{"formula": "C7H3F2As", "sg": "P21/m", "xc": "r2SCAN+D3(BJ)", "electron effective mass [m_e]": 2.82}
{"formula": "MgNbOsAl", "sg": "F-43m", "xc": "vdW-DF", "remark": "doubtful", "hole mass (harmonic mean over directions) [m_e]": 0.517}
{"formula": "Au5Sn4Bi", "sg": "P3m1", "xc": "vdW-DF-C09", "density of states within about 0.2 eV of the Fermi level [states/eV per atom]": 0.338}
{"formula": "C6H2Cl2N2O", "sg": "P212121", "case": "fixed C6H2Br2N2O cell", "xc": "LDA", "calculated smallest direct gap [eV]": 2.043}
{"formula": "WCo2", "sg": "C2/m", "xc": "r²SCAN", "lattice constant a [Å]": 8.092, "lattice constant b [Å]": 3.585, "lattice constant c [Å]": 5.144, "density [g/cm³]": 14.06, "mean distance to the nearest neighbour [Å]": 2.491, "β of the conventional cell [°]": 107.3}
{"formula": "NdCuSi", "sg": "P4/nmm", "xc": "AM05+U+SOC", "magnetic moment [μB/atom]": 1.09}
{"formula": "Hf4FeIr3", "sg": "I4/mmm", "xc": "r²SCAN", "remark": "doubtful", "shear modulus (Hill average) [GPa]": 59.18, "Young's modulus (Hill average) [GPa]": 161.6, "elastic constant C11 [GPa]": 292.8, "elastic constant C12 [GPa]": 147.1, "elastic constant C13 [GPa]": 163.8, "elastic constant C33 [GPa]": 263.7}
{"formula": "potassium pentafluoromanganate(III)", "sg": "P4/mmm", "xc": "SOGGA11", "remark": "not the ground state; doubtful: it includes the strain energy of another functional's geometry", "formation energy [eV/atom]": -2.40}
{"formula": "Hf3ZrN4", "sg": "Pm-3m", "xc": "r²SCAN", "density of states within about 0.2 eV of the Fermi level [states/eV per atom]": 0.302}
{"formula": "Hf2Co3Ge", "sg": "P63/mmc", "xc": "WC", "density of states within about 0.4 eV of the Fermi level [states/eV per atom]": 0.898}
{"formula": "YScTl2Te4", "sg": "P2/m", "xc": "PET-OMAD-S (machine-learned potential)", "lowest optical phonon at the zone centre (negative if imaginary) [cm⁻¹]": 22.65}
{"formula": "FeZn12", "sg": "Im-3", "xc": "HSE12s", "density of states within about 0.4 eV of the Fermi level [states/eV per atom]": 0.267, "spin polarisation near the Fermi level [%]": 0.62, "largest spin moment on one atom [μB]": 3.136}
{"formula": "Ba2Mg6Si2Ge", "sg": "Imm2", "xc": "PET-OMat-S (machine-learned potential)", "bulk modulus [GPa]": 40}
{"formula": "Fe3CoPt2", "sg": "P2/m", "case": "-2.4% (010) biaxial strain", "xc": "TM", "magnetic moment [μB/atom]": 1.83}
{"formula": "RhCo5Ni4", "sg": "P3m1", "case": "-2.25% biaxial strain in the (0001) plane", "xc": "GGA-PBEsol", "magnetic moment [μB/atom]": 1.13}
{"formula": "Ca2Ir4InGe3", "sg": "P-4m2", "xc": "HSE06", "formation energy [eV/atom]": -0.64}
{"formula": "MoClI3", "sg": "P63mc", "xc": "LDA", "remark": "doubtful: it includes the strain energy of another functional's geometry", "formation energy [eV/atom]": -0.44}
{"formula": "Cs3ReH6", "sg": "Fm-3m", "xc": "SCAN+rVV10", "formation energy [eV/atom]": -0.11}
{"formula": "ZrNb2Ti3Ge2Si", "sg": "Amm2", "case": "+2.4% (010) biaxial strain", "xc": "rMS-RPBEl", "density of states within about 0.2 eV of the Fermi level [states/eV per atom]": 0.334}
{"formula": "Hf3ZrSe3Te5", "sg": "P3m1", "xc": "r2SCAN+D3(BJ)", "density of states within about 0.4 eV of the Fermi level [states/eV per atom]": 0.191}
{"formula": "Cs2Cu2ZrTe4", "sg": "C222", "case": "-2.25% (001) biaxial strain", "xc": "HSE06", "calculated band gap [eV]": 1.92}
{"formula": "CdHg2ZnTe4", "sg": "I-4", "xc": "CAM-B3LYP", "calculated band gap [eV]": 2.94}
{"formula": "orthorhombic SRO", "case": "+1.5% [100]/[010] shear strain", "xc": "GGA-PBEsol", "density of states within about 0.4 eV of the Fermi level [states/eV per atom]": 0.834, "energy relative to the unstrained cell [meV/atom]": 0.540, "shear stress [GPa]": 0.992}
{"formula": "Al2Ga2N3As", "sg": "P3m1", "case": "uniaxial [0001] strain of -3.6%", "xc": "LAK", "density of states within about 0.2 eV of the Fermi level [states/eV per atom]": 0.054}